DFT results

- Ga2Al2SbAs3 (space group Cmm2, no. 35): PBE mean electron effective mass 0.04 electron masses
- AlGaAsSb (space group Cm, no. 8): r2SCAN mean electron effective mass 0.07 electron masses